DFT (r2SCAN) predicts that CoCu in P63/mmc has a density of states within about 0.2 eV of the Fermi energy of 0.532 states/eV per atom, a ⟨v$_F$⟩ of 5.256 10⁵ m/s, a near-E$_F$ spin polarization of -46.45 % and a largest atomic spin magnetic moment of 1.860 Bohr magnetons.
DFT (PBE) predicts that titanium(IV) chloride (TiCl$_4$) in #13 (remark: doubtful) has a hole effective mass (harmonic mean over directions) of 2.207 mₑ.
DFT (r2SCAN) predicts that fcc nickel (sheared by +2.25% between the [110] and [001] axes) has a magnetization M of 0.74 μ_B/atom. Measurements on unstrained Ni (Fm-3m) find a saturation moment per atom of 0.6 μB (bulk).
GFN1-xTB (tight binding) gives B6N3AsP2 in Cm (+3% biaxial strain in the (001) plane) a V/N of 9.5 Å^3/atom.